First-principles data

When cubic Se (elemental selenium) (space group Pm-3m, No. 221) is calculated with PET-OMAD-S (machine-learned potential) (remark: doubtful: it includes the strain energy of another functional's geometry), the relative energy vs. the P3121 polymorph is 92.67 meV/atom.
Experimentally, Ta2O5 (phase not stated) has a band gap of 3.85 eV (crystalline). When Ta2O5 (space group I4/mmm) is calculated with PBE0@PBE, the computed energy gap is 4.13 eV.
We ran SevenNet-0 (machine-learned potential) on TaWMoSi6 (space group Cm) and found that its compression modulus is 200 GPa.
We ran PBE on rhombohedral Al3 O6 V1 (space group R3, No. 146) (-2% (0001) biaxial strain) and found that its largest local magnetic moment (spin contribution) is 1.815 μB and its average in-plane stress (σ_xx + σ_yy)/2 (tensile > 0) is -10.29 GPa.
We ran PBEsol on rhombohedral ordered Mg0.5Zn0.5O (space group R-3m, No. 166) (uniaxially strained by +3% along [11-20]) and found that its static dielectric constant is 18.6.
We ran MACE-MPA-0+D3(BJ) (machine-learned potential) on Mo2S3Se (space group P3m1) (+3% uniaxial strain along [1-100], other dimensions held) (remark: without LO-TO splitting) and found that its maximum zone-center phonon frequency (no LO-TO splitting) is 462 1/cm.
When a sheet of CPH6F is calculated with HSE06@PBE, the computed energy gap is 5.55 eV.
When V5B2Si T2 phase is calculated with LDA, the electronic density of states near the Fermi level (within about 0.4 eV) is 0.491 states/eV per atom.
When tetragonal Nb1 O6 Sr2 Ti1 (space group P4/mmm, No. 123) is calculated with PBEsol, the atomic volume is 12.4 Å³/atom.
When cinnabar-type mercury(II) telluride (+0.75% (0001) biaxial strain) is calculated with PBE, the total energy per atom referenced to zero strain is 0.044 meV/atom and the average in-plane stress (σ_xx + σ_yy)/2 (tensile > 0) is 0.156 GPa.
When HfMoCN (space group P3m1) is calculated with PBEsol, the electronic density of states near the Fermi level (within about 0.2 eV) is 0.353 states/eV per atom and the ⟨v_F⟩ is 3.610 10⁵ m/s.
When R-niobia (space group C2/m, No. 12) (uniaxially strained by +1% along [100]) is calculated with PBEsol, the first-shell Nb bond distance (max.) is 2.208 Å and the average Poisson strain is -0.342 %.